formula, space group, system, theory, remark, result
Ge2 Ta1 Zr1, Pmm2, -0.8% uniaxial strain along [010], PET-OMAD-S (machine-learned potential), -, E_strain -0.329 meV atom⁻¹; uniaxial stress σ (positive in tension) -0.032 GPa
Tl3Mg, P63/mmc, -1.5% uniaxial strain along [11-20], LDA, -, E_strain 0.142 meV atom⁻¹; uniaxial stress σ (positive in tension) -0.193 GPa
Co3 Rh1 Ru4, Pmm2, -1% biaxial strain in the (001) plane, SevenNet-l3i5 (machine-learned potential), -, E_strain 2.585 meV atom⁻¹; mean biaxial stress (tension positive) -3.272 GPa
Bi1 Li6 P1, P-6m2, -1.5% biaxial strain in the (0001) plane, GGA-PBE, -, E_strain 2.575 meV atom⁻¹; mean biaxial stress (tension positive) -1.536 GPa
Al4 Mg1 O8 Zn1, F-43m, +3.6% biaxial strain in the (001) plane, GGA-PBEsol, -, E_strain 18.66 meV atom⁻¹; mean biaxial stress (tension positive) 8.456 GPa
N1 O1 Ta1, C2/m, -0.8% uniaxial strain along [100], GGA-PBEsol, -, E_strain 0.737 meV atom⁻¹; uniaxial stress σ (positive in tension) -2.043 GPa
Bi2 Ni3 Sn2, C2/m, +4.5% biaxial strain in the (001) plane, PET-OMAD-S (machine-learned potential), doubtful: the cell's symmetry or starting geometry may have kept it from a lower structure, E_strain 24.44 meV atom⁻¹; mean biaxial stress (tension positive) 4.315 GPa
hexagonal erbium disilicide, -, "-3% biaxial strain in the (0001) plane, other dimensions held", CHGNet 0.3.0 (machine-learned potential), -, E_strain 24.19 meV atom⁻¹; mean biaxial stress (tension positive) -8.246 GPa
Ce2 O6 Zr1, P-3m1, +1.6% biaxial strain in the (0001) plane, CHGNet 0.3.0+D3(BJ) (machine-learned potential), -, E_strain 4.963 meV atom⁻¹; mean biaxial stress (tension positive) 3.767 GPa
Hg1 Se1 Te1 Zn1, R3m, +2% uniaxial strain along [11-20], PET-OMAD-S+D3(BJ) (machine-learned potential), -, E_strain 1.540 meV atom⁻¹; uniaxial stress σ (positive in tension) 0.916 GPa
Mg2AsCl, R3m, -3% biaxial strain in the (0001) plane, GGA-PBEsol, -, E_strain 13.22 meV atom⁻¹; mean biaxial stress (tension positive) -2.758 GPa
Fe1 I1 P1, Pmn21, -2% uniaxial strain along [010], MACE-MPA-0 (machine-learned potential), doubtful: it relaxed to a cell whose proportions differ from the given one's by over 8%, E_strain 1.835 meV atom⁻¹; uniaxial stress σ (positive in tension) -1.500 GPa